| compound | space group | theory | remark | energy of mixing from KReF6 and KReCl6 in the Fm-3m structure [meV/atom] |
|---|---|---|---|---|
| KReCl5F | I4mm | GGA-PBEsol | doubtful: the cell and its end members may not have kept one structure | -12.04 |